Q: What does AFQMC on cohesion (against r²SCAN+rVV10) give for orthorhombic Li2SiO3 (space group Cmc21)?
A: The cohesive energy correction ΔE_coh from AFQMC is -0.03 eV/atom.

Task: estimate the AFQMC on cohesion (against r²SCAN+rVV10) result for rhombohedral Al2MgTe2S2 (space group R-3m).
Answer: cohesive energy correction ΔE_coh from AFQMC -0.06 eV/atom

Q: What does AFQMC on cohesion (against r²SCAN+rVV10) give for trigonal Ca2O2F2 (space group P-3m1)?
A: The cohesive energy correction ΔE_coh from AFQMC is -0.25 eV/atom.

Q: What does AFQMC on cohesion (against r²SCAN+rVV10) give for hexagonal BiAgCa (space group P63mc)?
A: The cohesive energy correction ΔE_coh from AFQMC is -0.30 eV/atom.

Task: estimate the AFQMC on cohesion (against r²SCAN+rVV10) result for orthorhombic BiLiCl4 (space group Cmmm).
Answer: cohesive energy correction ΔE_coh from AFQMC -0.02 eV/atom

Task: estimate the AFQMC on cohesion (against r²SCAN+rVV10) result for Ruddlesden-Popper SnBa2O4.
Answer: cohesive energy correction ΔE_coh from AFQMC -0.23 eV/atom

Task: estimate the AFQMC on cohesion (against r²SCAN+rVV10) result for NaAlTe2 (space group I4/mcm).
Answer: cohesive energy correction ΔE_coh from AFQMC -0.08 eV/atom

Task: estimate the AFQMC on cohesion (against r²SCAN) result for rhombohedral ZrAg2TeO6 (space group R-3).
Answer: cohesive energy correction ΔE_coh from AFQMC 0.03 eV/atom

Task: estimate the AFQMC on cohesion (against r²SCAN) result for cubic TiCa2SiO6 (space group Fm-3m).
Answer: cohesive energy correction ΔE_coh from AFQMC -0.08 eV/atom

Task: estimate the AFQMC on cohesion (against r²SCAN) result for rhombohedral AlTl3F6 (space group R-3).
Answer: cohesive energy correction ΔE_coh from AFQMC 0.03 eV/atom

Q: What does AFQMC on cohesion (against r²SCAN) give for MgTeO4 (space group P21/c)?
A: The cohesive energy correction ΔE_coh from AFQMC is -0.06 eV/atom.

Task: estimate the AFQMC on cohesion (against r²SCAN+rVV10) result for rhombohedral SnS2 (space group R-3m).
Answer: cohesive energy correction ΔE_coh from AFQMC -0.07 eV/atom

Q: What does AFQMC on cohesion (against r²SCAN) give for trigonal Mg2CaSb2 (space group P-3m1)?
A: The cohesive energy correction ΔE_coh from AFQMC is 0.02 eV/atom.

Q: What does AFQMC on cohesion (against r²SCAN) give for monoclinic Mg3SrGeN4 (space group Cm)?
A: The cohesive energy correction ΔE_coh from AFQMC is -0.01 eV/atom.

Task: estimate the AFQMC on cohesion (against r²SCAN) result for Zn2GeSiP4 (space group I-4).
Answer: cohesive energy correction ΔE_coh from AFQMC 0.05 eV/atom

Q: What does AFQMC on cohesion (against r²SCAN) give for monoclinic Sc2OSe2 (space group C2/m)?
A: The cohesive energy correction ΔE_coh from AFQMC is -0.07 eV/atom.